Computed values

Crystal; Space group; Case; Functional; Remark; Highest-frequency Γ mode without LO–TO splitting [cm-1]
Br₃Te; Cm, no. 8; at 0.5 gigapascals; rVV10; without LO-TO splitting; 209
GeI₂SSr₄; P2/m, no. 10; -; r²SCAN; without LO-TO splitting; 194
B2AsSb; R3m; -; GGA-PBEsol; without LO-TO splitting; 679
BaTe₃Zr; Cmmm, no. 65; -; GGA-PBEsol; without LO-TO splitting; 196
CsBeSb; P-6m2; -; AM05; without LO-TO splitting; 480
Al₃Ga₂InP₆; P4̄m2, no. 115; -; PET-OMAD-S (machine-learned potential); without LO-TO splitting; 453
AlNi₄Zn₃; I4/mmm, no. 139; at 2.5 gigapascals; GGA-PBEsol; without LO-TO splitting; 343
HgS₄Te₂Zn₅; R3, no. 146; -; Stillinger-Weber (force field); without LO-TO splitting; 432